r²SCAN run on dinickel silicide (space group Pnma, #62), Rh solute, chemical-potential range limited by precipitation of the pure elements or by vacancies forming spontaneously, without other compounds as competing phases (remark: not checked against measurements) finished: equilibrium activation energy for diffusion by the interstitial mechanism, relative to its most stable site (Ni-rich limit) = 4.74 eV, equilibrium activation energy for diffusion by the interstitial mechanism, relative to its most stable site (Si-rich limit) = 5.53 eV
optB86b-vdW on r2SCAN geometries run on molybdenum disilicide (space group I4/mmm, #139), V solute, chemical-potential range limited by precipitation of the pure elements or by vacancies forming spontaneously, without other compounds as competing phases (remark: not checked against measurements; may not be converged with the cell's size; this route is in doubt) finished: equilibrium activation energy for diffusion by the interstitial mechanism, relative to its most stable site (Mo-rich limit) = 6.23 eV, equilibrium activation energy for diffusion by the interstitial mechanism, relative to its most stable site (Si-rich limit) = 7.61 eV